Calculated properties

At the MACE-MPA-0 (machine-learned potential) level, Ta2Si3C5 in #160 shows a lowest q = 0 optical phonon frequency ν_opt (minus sign if imaginary) of 38.64 cm⁻¹.